{"compound": "Hf3Ir2CuInSb2", "space_group": "Imm2", "system": "(010) surface", "method": "r2SCAN meta-GGA", "E_vac − E_VBM [eV]": 4.05}
{"compound": "NbCuO3", "space_group": "R3c", "method": "r2SCAN+U", "shear modulus G [GPa]": 42, "modulus of elasticity in tension [GPa]": 115}